crystal	space group	case	theory	remark	b(⁹¹Zr) (axial hf coupling, A∥ = a + 2b) [MHz]
monoclinic ZrO2	-	interstitial hydrogen atom complexed with fluorine replacing oxygen, charge +1, spin 1/2, on the O site with 3 Zr at a mean 2.09 Å, about C1 symmetry, nucleus: Zr with 7 O at 2.07 to 2.31 Å, 3.31 Å from the atom with the most spin	DD-PBE0 on HSE06 geometries	hardly checked against measurements for such a metal; this charge is never the stable one; the orbital term is left out, and may be large; the isotropic part lacks core polarization	-1.71
HfZrO4	Pc	C on O's site, polar orthorhombic phase, Hf and Zr in alternate (001) planes, charge -1, spin 1/2, on the O site with 2 Hf and 2 Zr at a mean 2.19 Å, about C1 symmetry, nucleus: Zr with 6 O at 2.04 to 2.32 Å and 1 C at 2.19 Å, 2.19 Å from the atom with the most spin	DD-PBE0 on HSE06 geometries	this charge is never the stable one; the isotropic part lacks core polarization	-8.75